Simulation summary

| compound | space group | system | method | result |
|---|---|---|---|---|
| BaAl₂GeS₆ | #1 | p-type conduction | r2SCAN+SOC | Seebeck coefficient at 300 K (doping 1e+18 per cm³) 656 μV/K; Seebeck coefficient at 300 K (doping 1e+19 per cm³) 459 μV/K; Seebeck coefficient at 300 K (doping 1e+20 per cm³) 270 μV/K; Seebeck coefficient at 300 K (doping 1e+21 per cm³) 114 μV/K |
| Sr3Hf2TiO9 | P-3m1 | electrons | r2SCAN+SOC | highest power factor over relaxation time (with a coefficient of at least 100 microvolt per K, 300 K) 21 ×10¹⁰ W/(m K² s) |
| BeSiAsP | Cc | - | r2SCAN | refractive indices for light polarised (at θ = 56° from z and φ = 0° from x) 3.011; refractive indices for light polarised (along b) 3.028; refractive indices for light polarised (along c) 3.058 |
| PdGeS₃ | #12 | 600 K | r2SCAN+rVV10 | lattice thermal conductivity within one 100 nm grain (a) 0.55 W/(m K); lattice thermal conductivity within one 100 nm grain (b) 14 W/(m K); lattice thermal conductivity within one 100 nm grain (c) 0.73 W/(m K) |